Calculated properties

[r2SCAN+D3(BJ)-ATM] YZn2Ga2 (space group P4/nmm), neutral Ga vacancy (4-fold site), 30-atom cell: density of states N(E) averaged over approximately EF ± 0.4 eV = 0.285 states/eV per atom
[HSEsol] ZrNCl, sheet: electron affinity χ = 4.36 eV
[mBEEF] ScVO4 (space group P2/c), neutral V-on-Sc antisite, 48-atom cell, from the pure elements (remark: doubtful: it includes the strain energy of another functional's geometry): defect formation energy = 3.26 eV
[r2SCAN] CrPSe4 (space group P-1), neutral Li interstitial, 36-atom cell: net spin magnetization integrated over the cell = 19 μ_B, maximum atom-resolved spin moment = 3.318 μ_B
[r2SCAN] triclinic Co₂Gd₂B₃C (space group P1): calculated band gap = 0.00 eV
[HSE06] Ba2YHfO6 (space group Fm-3m), Mo substituting for Hf, 1 in 4 (remark: doubtful: the cells may be in different spin or electronic states, so their differences needn't come from the stated change): substitution energy E_sub = -1.49 eV
[MACE-MPA-0 (machine-learned potential)] rhombohedral LaSrPSe (space group R3m), point defect La_Sr⁰, 28-atom simulation cell, with respect to the elemental phases: defect formation energy = -0.45 eV
[PET-OMat-S (machine-learned potential)] LaInAl (space group P-6m2): single-crystal elastic constant C44 = 52.22 GPa, ν (Hill average) = 0.211, longitudinal acoustic velocity (polycrystalline average) = 4.197 km s⁻¹, transverse elastic wave velocity in the polycrystal = 2.541 km s⁻¹, Debye temperature from elastic constants = 281.3 K
[PBEsol] orthorhombic Pb₂GeO₄ (space group Pmc2₁): E_form = -1.10 eV/atom
[r2SCAN+rVV10] monoclinic SnGeSe₃ (space group P2₁/c), sheet, 1-layer-thick film: avg. NN distance rNN = 2.425 Å, geometric thickness (center to center of the outermost atoms) = 7.651 Å, cell parameter a = 7.137 Å, cell length b = 10.98 Å
[LDA] CuAuSn (space group F-43m): density of states N(E) averaged over approximately EF ± 0.4 eV = 0.353 states/eV per atom
[r2SCAN] hexagonal VCo₃Ni₃ intermetallic (space group P6₃/m), (0001) slab, 10.0 Å thick layer (remark: doubtful): surface energy = 2.39 J/m^2